DFT results

| Crystal | Symmetry | Method | Remark | Energy of mixing from LiHg and LiMg in the Pm-3m structure [meV/atom] |
|---|---|---|---|---|
| Li2MgHg | P4/mmm | MACE-MPA-0 (machine-learned potential) | doubtful: the cell and its end members may not have kept one structure | -34.61 |